Simulation summary

formula  case  method  remark  nonlocal correlation contribution to the adsorption energy (dispersion) [eV]
ZrCp(NMe2)3 adsorbed on bare rutile SnO2(110)  coverage 0.78 per nm², intact  r2SCAN+rVV10  partly dissociated, with a bond stretched by over 18%  -1.37